DFT results

We ran r²SCAN+rVV10 on a surface F atom (bonded to Al; 0.1 Å below the adsorbate-free surface's top heavy atom; one of 4 alike) beside intact adsorbed Hf(NMe2)4 on AlN(0001) with 75% F coverage relative to the top-layer Al sites (coverage = 1.00/nm2) (remark: the slab has an unscreened polarization field; partly dissociated, with a bond stretched by over 18%; a bond of the surface opens) and found that its F–Al bond length is 1.66 angstrom.